| Compound | Case | Theory | Si-H distance at the transition state (a bond that the reaction forms) [Å] | Si-H distance at the transition state (a bond that the reaction breaks) [Å] | Lower bound on the transition state's imaginary frequency [cm-1] |
|---|---|---|---|---|---|
| hydrogen-covered silicon (001)-2×1 surface containing nonrebonded SB steps | reaction SiH3(g) + H* → SiH4(g) (abstraction by a radical) at a surface Si atom at a step's edge, 4.73 nm² surface cell | r2SCAN+rVV10 | 2.02 | 1.58 | 292 |